First-principles data

## hydrogenated amorphous silicon carbonitride (SiCN:H) with 21% H (modelled as Si46N32C26H28), reaction Si-C + HCl → Si-Cl + H-C of one molecule with one Si-C bond, at one 1.96 Å bond picked for a low transition state and as typical, with the attacked Si bonded to 2 N and 2 C, and the leaving C to 1 H and 3 Si at angles of 106°, 114° and 120° to the bond, in the product
r²SCAN+rVV10 results
remark: the glass is a bond-switching model
distance of the departing carbon atom from the attacked silicon atom: 3.26 Å
r(Si_attacked–Cl_molecule): 2.13 Å
r(Cl_mol···H_transferred): 2.17 Å
separation between the departing carbon and the hydrogen being transferred: 1.08 Å

## amorphous SiC:H with a hydrogen content of 42 at.% (simulation cell Si$_{40}$C$_{44}$H$_{60}$), reaction Si-C + CH3OH → Si-OCH3 + H-C of one molecule with one Si-C bond, bond length 1.89 Å (representative site), attacked Si bonded to 4 C, leaving C bonded to 2 H and 2 Si, angles to the bond 105°, 107° and 115°, precursor state with the molecule alongside
r²SCAN+rVV10 results
remark: the glass is a bond-switching model
distance of the departing carbon atom from the attacked silicon atom: 1.88 Å
r(Si_attacked–O_molecule): 4.95 Å
r(O_mol···H_transferred): 0.97 Å
separation between the departing carbon and the hydrogen being transferred: 2.66 Å